We ran r²SCAN+rVV10 on Ga2Te3 (P4_2/mnm, tetragonal) and found that its net magnetic moment μ is 0.00 μ_B/atom.
When MnAs2O4 (P4_2/mbc, tetragonal) is calculated with r²SCAN+U, the net magnetic moment μ is 0.00 μ_B/atom.
We ran r2SCAN on Ga22ZnZrAs24 (P1, triclinic) and found that its net magnetic moment μ is 0.00 μ_B/atom.
We ran r2SCAN on Zn10HfCa3 (Immm, orthorhombic) and found that its net magnetic moment μ is 0.00 μ_B/atom.